Relaxed structures from a DFT study of interstitial Ag at the Cd core of the Frank partial of interstitial type in CdTe (F-43m)

They can include metastable forms and reference structures, such as a clean host or a free molecule. Learned potentials proposed many of the starting structures, and made any amorphous part.

The defect in the dipole's cell (AgCd312Te312, charge +3), relaxed in r2SCAN:
625
Lattice="24.1519 -24.6526 0.0031 23.9229 24.6526 -0.1369 0 0 18.5481" pbc="T T T"
Cd 28.053 -7.101 -0.051
Te 30.83 -0.522 -0.081
Te 22.632 -0.445 -0.055
Cd 25.335 0.477 -0.066
Cd 41.764 2.261 -0.064
Te 25.317 3.326 -0.075
Cd 28.019 4.263 -0.074
Te 41.39 5.047 -0.105
Cd 35.839 5.188 -0.11
Te 19.885 7.131 -0.067
Cd 22.602 8.011 -0.082
Te 35.976 7.998 -0.107
Cd 38.531 9.338 -0.128
Te 22.699 10.862 -0.09
Te 14.661 11.611 -0.063
Cd 25.387 11.802 -0.103
Cd 17.436 12.161 -0.073
Te 25.444 14.642 -0.109
Te 17.416 14.999 -0.08
Cd 20.164 15.699 -0.097
Cd 28.099 15.654 -0.116
Te 20.168 18.524 -0.105
Te 28.098 18.487 -0.124
Cd 25.467 -22.22 -0.001
Te 25.287 -19.401 -0.013
Cd 20.088 -18.507 0.006
Cd 27.93 -18.433 -0.02
Te 20.011 -15.705 -0.008
Te 27.928 -15.616 -0.022
Cd 30.622 -14.781 -0.023
Cd 22.651 -14.651 -0.019
Te 14.709 -12.494 0.025
Te 30.633 -11.959 -0.034
Te 22.648 -11.822 -0.022
Cd 33.403 -11.4 -0.034
Cd 17.284 -11.23 0.001
Cd 25.316 -10.844 -0.032
Te 9.51 -9.409 0.006
Te 33.371 -8.531 -0.04
Te 17.382 -8.392 -0.002
Cd 12.068 -8.116 0.027
Te 25.358 -8.002 -0.038
Cd 19.961 -7.153 -0.022
Cd 6.788 -5.088 0.025
Te 19.991 -4.296 -0.026
Te 28.142 -4.242 -0.049
Cd 22.662 -3.302 -0.039
Te 6.727 -2.271 0.012
Cd 4.07 -1.382 0.006
Cd 17.072 0.315 -0.035
Te 17.034 3.322 0.014
Cd 19.757 4.249 -0.045
Te 11.871 8.544 0.02
Cd 14.711 8.737 -0.039
Te 12.238 -5.297 0.055
Cd 33.297 0.748 0.265
Cd 11.832 5.785 0.295
Cd 37.992 2.081 0.45
Cd 40.405 -1.322 2.045
Te 8.075 1.569 2.017
Cd 13.683 -1.008 2.097
Te 35.193 -0.364 2.057
Te 40.254 -5.815 2.218
Cd 43.015 -5.15 2.198
Te 16.027 -4.658 2.239
Te 43.009 -2.328 2.16
Cd 8.067 -1.226 2.242
Te 40.221 1.451 2.153
Cd 5.374 2.4 2.197
Cd 45.542 2.406 2.186
Te 29.455 3.32 2.227
Te 12.872 4.099 2.235
Te 37.295 4.335 2.203
Cd 32.06 4.494 2.184
Cd 39.952 5.714 2.208
Te 23.977 7.084 2.239
Te 32.063 7.345 2.198
Cd 26.668 8.043 2.229
Cd 34.509 8.828 2.151
Te 26.746 10.887 2.219
Te 18.667 11.064 2.244
Te 34.679 11.642 2.188
Cd 21.395 11.855 2.229
Cd 29.397 11.941 2.217
Te 21.44 14.694 2.219
Te 29.473 14.786 2.206
Cd 24.129 15.602 2.208
Cd 16.107 15.998 2.228
Cd 32.06 15.995 2.215
Te 24.132 18.436 2.198
Cd 26.783 19.429 2.194
Cd 24.137 23.229 2.177
Te 24.229 -23.255 2.304
Te 21.394 -19.442 2.321
Te 29.2 -19.442 2.285
Cd 24.028 -18.414 2.31
Te 16 -16.121 2.32
Te 31.93 -15.757 2.284
Te 23.966 -15.593 2.303
Cd 18.606 -14.915 2.312
Cd 26.627 -14.631 2.291
Te 34.704 -12.378 2.305
Te 18.666 -12.082 2.313
Te 26.639 -11.801 2.289
Cd 13.305 -11.691 2.332
Cd 21.279 -10.927 2.297
Cd 29.341 -10.95 2.282
Te 37.456 -9.106 2.256
Te 21.331 -8.081 2.292
Te 29.361 -8.104 2.273
Cd 15.968 -7.508 2.282
Cd 32.094 -7.408 2.262
Cd 23.996 -7.079 2.284
Te 8.241 -5.832 2.325
Cd 34.944 -4.589 2.252
Te 32.163 -4.492 2.259
Te 24.057 -4.229 2.272
Cd 18.586 -3.387 2.293
Cd 26.752 -3.307 2.273
Te 2.846 -2.39 2.335
Te 18.527 -0.505 2.288
Te 26.743 -0.452 2.25
Cd 29.443 0.435 2.295
Cd 21.224 0.476 2.265
Te 21.183 3.336 2.271
Cd 23.91 4.234 2.255
Cd 15.659 4.573 2.257
Cd 7.7 6.086 2.281
Te 15.857 7.491 2.268
Cd 18.607 8.203 2.252
Cd 13.364 12.671 2.256
Te 13.443 -8.865 2.365
Cd 10.817 -4.572 2.373
Cd 10.547 9.444 2.372
Te 10.883 -1.736 2.456
Cd 36.104 1.973 3.562
Ag 33.302 0.825 3.875
Te 38.975 -2.073 4.416
Cd 11.794 5.455 4.448
Cd 44.372 -1.428 4.456
Te 30.971 -0.49 4.523
Te 44.235 1.383 4.464
Te 4 1.455 4.502
Cd 41.61 2.302 4.519
Cd 8.979 2.369 4.543
Te 33.569 3.582 4.482
Cd 28.041 4.267 4.539
Te 41.379 5.082 4.531
Te 28.058 7.116 4.546
Te 35.97 8.133 4.472
Cd 38.568 9.375 4.494
Te 22.701 10.866 4.547
Te 30.774 11.045 4.539
Cd 25.387 11.813 4.537
Te 25.448 14.655 4.528
Te 17.399 14.981 4.54
Cd 20.145 15.69 4.528
Cd 28.104 15.67 4.522
Te 20.149 18.519 4.505
Te 28.121 18.507 4.507
Cd 22.836 19.415 4.508
Te 22.839 22.248 4.48
Cd 25.507 -22.234 4.59
Te 25.297 -19.412 4.623
Cd 20.097 -18.507 4.636
Cd 27.94 -18.441 4.604
Te 20.008 -15.705 4.634
Te 27.922 -15.621 4.603
Cd 30.612 -14.781 4.583
Cd 22.646 -14.643 4.62
Te 14.72 -12.466 4.64
Te 30.631 -11.958 4.598
Te 22.647 -11.815 4.619
Cd 33.392 -11.359 4.614
Cd 17.289 -11.193 4.615
Cd 25.318 -10.84 4.61
Te 33.369 -8.502 4.58
Te 17.366 -8.357 4.599
Cd 36.168 -8.115 4.608
Te 25.366 -7.998 4.603
Cd 19.961 -7.16 4.608
Cd 28.062 -7.094 4.601
Cd 6.81 -5.046 4.617
Cd 38.957 -4.911 4.554
Te 20.003 -4.303 4.592
Te 28.158 -4.238 4.579
Cd 14.712 -3.91 4.632
Cd 30.88 -3.36 4.589
Cd 22.671 -3.298 4.586
Te 6.832 -2.22 4.584
Cd 4.148 -1.362 4.628
Te 22.652 -0.443 4.576
Cd 17.119 0.407 4.614
Cd 25.359 0.472 4.584
Te 25.338 3.324 4.568
Te 16.988 3.361 4.575
Cd 19.738 4.25 4.581
Te 8.983 5.174 4.605
Cd 35.814 5.379 4.579
Te 19.882 7.133 4.572
Cd 22.601 8.014 4.558
Cd 30.7 8.192 4.561
Te 11.855 8.305 4.626
Cd 14.663 8.71 4.571
Te 14.624 11.58 4.582
Cd 17.402 12.138 4.555
Cd 33.315 12.367 4.552
Te 9.526 -9.452 4.673
Cd 12.05 -8.083 4.692
Te 36.146 -5.215 4.682
Te 14.595 -1.056 4.686
Te 12.157 -5.253 4.76
Te 11.721 1.773 4.945
Cd 11.551 -1.085 5.085
Cd 36.851 -0.391 5.057
Cd 37.836 2.141 5.803
Cd 40.518 -1.431 6.665
Cd 43.034 -5.182 6.836
Te 43.12 -2.362 6.802
Cd 29.532 0.454 6.814
Te 7.682 1.41 6.808
Te 40.296 1.357 6.832
Cd 45.491 2.371 6.797
Te 37.399 4.671 6.82
Cd 39.994 5.88 6.84
Te 21.432 14.701 6.847
Te 29.463 14.782 6.843
Cd 24.122 15.614 6.84
Cd 32.039 16.01 6.839
Te 24.129 18.45 6.827
Cd 26.785 19.442 6.816
Cd 24.124 23.252 6.789
Te 24.218 -23.229 6.908
Te 29.212 -19.388 6.932
Cd 24.007 -18.427 6.934
Te 31.917 -15.706 6.915
Te 23.963 -15.604 6.935
Cd 26.629 -14.65 6.927
Te 34.708 -12.407 6.914
Te 18.667 -12.022 6.943
Te 26.636 -11.817 6.926
Cd 29.336 -10.966 6.92
Cd 21.29 -10.902 6.939
Te 37.469 -9.109 6.93
Te 21.333 -8.059 6.931
Te 29.368 -8.122 6.912
Cd 32.111 -7.425 6.903
Cd 24.001 -7.064 6.919
Te 40.278 -5.846 6.858
Te 16.113 -4.735 6.931
Te 32.119 -4.539 6.893
Te 24.057 -4.214 6.908
Cd 18.629 -3.375 6.911
Cd 26.756 -3.297 6.889
Te 2.841 -2.372 6.92
Te 18.567 -0.5 6.91
Te 26.805 -0.442 6.886
Cd 21.249 0.481 6.892
Cd 5.084 2.458 6.889
Te 21.177 3.341 6.896
Te 29.47 3.319 6.855
Cd 23.906 4.238 6.879
Cd 32.114 4.362 6.912
Cd 7.725 6.153 6.912
Te 23.979 7.087 6.874
Te 32.13 7.237 6.854
Te 15.834 7.479 6.902
Cd 26.669 8.04 6.862
Cd 18.602 8.204 6.887
Cd 34.605 8.705 6.898
Cd 10.551 9.393 6.913
Te 26.742 10.885 6.854
Te 18.659 11.064 6.874
Te 34.716 11.54 6.861
Cd 21.388 11.859 6.859
Cd 29.392 11.938 6.855
Cd 13.359 12.67 6.91
Cd 16.123 15.973 6.864
Te 21.376 -19.464 6.954
Te 16.027 -15.985 6.972
Cd 18.645 -14.843 6.954
Cd 13.318 -11.742 6.976
Te 13.462 -8.914 6.983
Cd 15.997 -7.582 6.95
Te 8.18 -5.82 6.964
Cd 34.88 -4.003 6.973
Cd 8.086 -1.4 6.968
Cd 15.918 4.527 6.964
Cd 10.713 -4.499 7.094
Te 34.983 -1.063 7.102
Te 12.992 4.719 7.104
Te 10.762 -1.73 7.607
Te 12.022 2.139 7.654
Te 14.55 -0.9 8.819
Cd 9.228 2.53 8.811
Cd 44.378 -1.4 9.143
Te 44.177 1.405 9.11
Te 28.087 18.495 9.143
Cd 22.84 19.436 9.142
Te 22.852 22.269 9.115
Cd 25.456 -22.218 9.238
Te 25.292 -19.397 9.25
Cd 27.933 -18.423 9.25
Te 27.936 -15.605 9.249
Te 30.652 -11.938 9.24
Cd 33.423 -11.361 9.235
Cd 25.318 -10.847 9.244
Te 33.399 -8.49 9.221
Te 25.358 -8.006 9.236
Cd 36.18 -8.014 9.242
Cd 28.056 -7.115 9.229
Cd 39.021 -4.896 9.203
Te 19.993 -4.294 9.246
Te 28.119 -4.258 9.215
Cd 14.688 -3.738 9.162
Cd 30.845 -3.449 9.216
Cd 22.663 -3.298 9.227
Te 39.345 -2.092 9.182
Te 30.876 -0.552 9.191
Te 22.65 -0.442 9.216
Cd 17.07 0.311 9.237
Cd 25.363 0.47 9.194
Te 3.928 1.439 9.229
Cd 41.543 2.372 9.178
Te 25.333 3.322 9.193
Te 33.552 3.333 9.193
Cd 19.755 4.25 9.223
Cd 28.037 4.259 9.17
Cd 35.904 4.963 9.233
Te 41.357 5.138 9.177
Te 9.061 5.269 9.223
Te 19.881 7.133 9.203
Te 28.062 7.109 9.174
Te 36.02 7.835 9.186
Cd 22.597 8.017 9.187
Cd 30.717 8.16 9.168
Cd 14.712 8.736 9.235
Cd 38.507 9.312 9.173
Te 22.692 10.867 9.179
Te 30.777 11.021 9.162
Te 14.667 11.608 9.217
Cd 25.377 11.809 9.168
Cd 17.441 12.162 9.2
Cd 33.3 12.379 9.156
Te 25.433 14.65 9.158
Te 17.419 14.998 9.189
Cd 20.165 15.699 9.171
Cd 28.087 15.663 9.154
Te 20.158 18.525 9.16
Cd 20.088 -18.505 9.271
Te 20.013 -15.7 9.269
Cd 30.63 -14.761 9.25
Cd 22.652 -14.649 9.256
Te 14.703 -12.51 9.304
Te 22.649 -11.819 9.253
Cd 17.274 -11.235 9.277
Te 9.522 -9.448 9.284
Te 17.38 -8.395 9.272
Cd 12.074 -8.135 9.305
Cd 19.958 -7.152 9.251
Te 12.243 -5.314 9.33
Cd 6.778 -5.081 9.295
Te 36.174 -5.086 9.276
Te 6.709 -2.265 9.278
Cd 4.05 -1.378 9.266
Cd 36.718 -1.418 9.28
Cd 33.522 0.426 9.335
Te 17.033 3.319 9.285
Te 11.871 8.552 9.294
Cd 11.832 5.793 9.572
Te 8.07 1.569 11.282
Cd 13.678 -1.013 11.366
Cd 45.522 2.397 11.386
Cd 34.571 8.728 11.442
Cd 24.124 23.23 11.446
Te 24.214 -23.254 11.537
Te 37.475 -9.104 11.534
Te 29.39 -8.093 11.546
Cd 32.139 -7.391 11.538
Te 40.284 -5.851 11.535
Cd 43.034 -5.184 11.496
Te 16.028 -4.664 11.515
Te 32.173 -4.499 11.526
Te 24.047 -4.227 11.544
Cd 26.741 -3.314 11.531
Te 43.155 -2.366 11.491
Cd 8.06 -1.226 11.506
Te 26.763 -0.457 11.521
Cd 21.225 0.474 11.529
Cd 29.457 0.467 11.483
Te 40.242 1.393 11.493
Cd 5.369 2.401 11.455
Te 21.179 3.334 11.539
Te 29.446 3.322 11.499
Te 12.87 4.1 11.506
Cd 23.905 4.236 11.51
Cd 32.107 4.346 11.492
Cd 15.658 4.567 11.53
Cd 39.935 5.798 11.528
Te 23.973 7.085 11.504
Te 32.116 7.226 11.481
Te 15.857 7.484 11.54
Cd 26.665 8.041 11.486
Cd 18.606 8.201 11.524
Te 26.741 10.886 11.483
Te 18.667 11.061 11.517
Te 34.706 11.56 11.461
Cd 21.393 11.855 11.502
Cd 29.393 11.939 11.469
Cd 13.361 12.672 11.529
Te 21.436 14.694 11.49
Te 29.468 14.784 11.466
Cd 24.123 15.609 11.477
Cd 16.131 15.974 11.52
Cd 32.055 15.994 11.47
Te 24.123 18.443 11.459
Cd 26.774 19.435 11.462
Te 21.398 -19.446 11.578
Te 29.198 -19.44 11.554
Cd 24.028 -18.415 11.574
Te 16.015 -16.053 11.624
Te 31.929 -15.752 11.556
Te 23.974 -15.592 11.573
Cd 18.625 -14.887 11.594
Cd 26.634 -14.628 11.563
Te 34.703 -12.369 11.577
Te 18.669 -12.06 11.59
Te 26.651 -11.798 11.562
Cd 13.308 -11.716 11.62
Cd 21.284 -10.917 11.571
Cd 29.351 -10.937 11.556
Te 13.447 -8.886 11.643
Te 21.33 -8.073 11.566
Cd 15.966 -7.516 11.558
Cd 23.997 -7.078 11.555
Te 8.237 -5.833 11.587
Cd 10.815 -4.577 11.64
Cd 34.926 -3.837 11.576
Cd 18.586 -3.39 11.566
Te 2.836 -2.385 11.6
Te 35.085 -0.843 11.561
Te 18.527 -0.508 11.559
Te 37.414 4.432 11.578
Cd 7.697 6.091 11.554
Cd 10.546 9.452 11.646
Te 10.877 -1.741 11.719
Cd 40.587 -1.355 11.654
Cd 37.85 2.007 12.947
Te 44.372 1.377 13.743
Cd 41.756 2.286 13.681
Cd 11.788 5.451 13.721
Cd 25.505 -22.237 13.823
Cd 36.151 -8.06 13.836
Te 36.124 -5.162 13.81
Cd 38.946 -4.908 13.843
Cd 30.849 -3.469 13.839
Te 38.992 -2.091 13.826
Cd 44.442 -1.428 13.814
Te 30.846 -0.551 13.818
Te 22.643 -0.448 13.844
Cd 25.347 0.471 13.836
Te 3.999 1.452 13.759
Cd 8.964 2.365 13.814
Te 25.313 3.321 13.831
Te 16.985 3.357 13.847
Te 33.571 3.45 13.829
Cd 28.005 4.269 13.804
Te 41.425 5.068 13.79
Cd 35.912 5.241 13.815
Te 19.88 7.13 13.844
Te 28.051 7.117 13.803
Cd 22.598 8.012 13.825
Te 35.954 8.045 13.807
Cd 30.699 8.188 13.773
Cd 14.66 8.697 13.842
Cd 38.519 9.341 13.802
Te 22.699 10.864 13.819
Te 30.77 11.041 13.786
Te 14.628 11.565 13.845
Cd 25.384 11.811 13.802
Cd 17.406 12.125 13.836
Cd 33.312 12.365 13.78
Te 25.445 14.654 13.793
Te 17.411 14.964 13.835
Cd 20.156 15.672 13.814
Cd 28.099 15.672 13.783
Te 20.174 18.497 13.802
Te 28.119 18.508 13.77
Cd 22.856 19.403 13.793
Te 22.899 22.233 13.783
Te 25.292 -19.414 13.89
Cd 20.116 -18.503 13.905
Cd 27.935 -18.444 13.876
Te 20.026 -15.701 13.907
Te 27.923 -15.623 13.877
Cd 30.612 -14.781 13.858
Cd 22.66 -14.641 13.893
Te 14.714 -12.49 13.932
Te 30.633 -11.958 13.873
Te 22.65 -11.813 13.891
Cd 33.396 -11.361 13.895
Cd 17.277 -11.203 13.896
Cd 25.32 -10.844 13.88
Te 9.524 -9.453 13.925
Te 33.367 -8.506 13.864
Te 17.362 -8.365 13.877
Te 25.36 -8.003 13.874
Cd 19.955 -7.165 13.884
Cd 28.059 -7.112 13.863
Cd 6.807 -5.045 13.88
Te 19.998 -4.307 13.868
Te 28.117 -4.253 13.856
Cd 14.71 -3.909 13.904
Cd 22.665 -3.302 13.862
Te 6.832 -2.219 13.85
Cd 4.147 -1.364 13.893
Cd 17.116 0.404 13.884
Cd 19.736 4.247 13.851
Te 8.977 5.17 13.877
Te 11.851 8.301 13.897
Cd 12.047 -8.083 13.958
Te 12.154 -5.253 14.028
Te 14.59 -1.056 13.955
Cd 36.808 -0.29 14.106
Cd 33.389 0.608 14.073
Te 11.708 1.772 14.208
Cd 11.543 -1.086 14.347
Cd 37.782 1.85 15.97
Te 37.468 -9.128 16.137
Te 40.286 -5.844 16.142
Cd 34.884 -4.023 16.088
Te 43.106 -2.37 16.104
Cd 40.499 -1.402 16.114
Te 34.811 -1.044 16.056
Cd 29.442 0.478 16.131
Te 7.668 1.408 16.08
Te 40.566 1.395 16.077
Cd 45.596 2.4 16.062
Te 29.411 3.333 16.127
Cd 32.029 4.436 16.062
Te 37.418 4.628 16.141
Cd 40.029 5.811 16.107
Te 23.973 7.086 16.143
Te 32.077 7.296 16.11
Cd 26.663 8.04 16.122
Cd 34.54 8.771 16.133
Te 26.74 10.885 16.12
Te 34.691 11.595 16.12
Cd 21.392 11.848 16.139
Cd 29.386 11.946 16.099
Te 21.441 14.689 16.135
Te 29.461 14.789 16.103
Cd 24.132 15.598 16.118
Cd 16.12 15.978 16.147
Cd 32.037 16.016 16.09
Te 24.149 18.432 16.107
Cd 26.802 19.433 16.094
Cd 18.894 19.469 16.113
Cd 24.167 23.248 16.089
Te 24.302 -23.234 16.183
Te 21.388 -19.45 16.234
Te 29.202 -19.395 16.206
Cd 24.018 -18.424 16.21
Te 16.038 -16.041 16.245
Te 31.912 -15.715 16.189
Te 23.97 -15.602 16.211
Cd 18.637 -14.86 16.219
Cd 26.635 -14.65 16.202
Te 34.705 -12.42 16.192
Te 18.666 -12.036 16.217
Te 26.634 -11.819 16.199
Cd 13.31 -11.726 16.249
Cd 29.333 -10.97 16.193
Cd 21.287 -10.91 16.21
Te 21.329 -8.066 16.205
Te 29.358 -8.126 16.186
Cd 15.996 -7.577 16.225
Cd 32.105 -7.45 16.192
Cd 23.996 -7.071 16.191
Te 8.178 -5.813 16.228
Te 16.109 -4.731 16.206
Te 32.117 -4.559 16.16
Te 24.048 -4.221 16.187
Cd 18.627 -3.376 16.187
Cd 26.746 -3.31 16.182
Te 2.879 -2.382 16.204
Cd 8.083 -1.399 16.237
Te 18.562 -0.502 16.183
Te 26.75 -0.453 16.162
Cd 21.244 0.479 16.163
Cd 5.064 2.449 16.16
Te 21.17 3.339 16.17
Cd 23.896 4.238 16.153
Cd 15.916 4.523 16.239
Cd 7.716 6.144 16.186
Te 15.833 7.474 16.177
Cd 18.602 8.196 16.164
Cd 10.547 9.381 16.188
Te 18.661 11.055 16.156
Cd 13.358 12.656 16.163
Te 13.457 -8.901 16.257
Cd 10.71 -4.493 16.361
Te 12.989 4.71 16.375
Te 10.761 -1.723 16.874
Te 12.012 2.13 16.918
Cd 36.758 -0.148 17.97
Te 14.55 -0.892 18.096
Cd 9.217 2.524 18.084
Te 38.894 -2.044 18.341
Te 36.152 -5.22 18.38
Cd 38.972 -4.865 18.438
Cd 14.687 -3.73 18.435
Cd 44.407 -1.445 18.422
Te 44.38 1.369 18.393
Te 33.468 3.556 18.399
Te 28.036 7.114 18.448
Cd 30.662 8.216 18.417
Te 30.756 11.067 18.426
Cd 33.278 12.423 18.415
Cd 22.86 19.413 18.42
Te 22.883 22.243 18.399
Cd 36.167 -8.117 18.453
Cd 30.877 -3.433 18.465
Te 3.939 1.435 18.52
Te 9.06 5.264 18.495
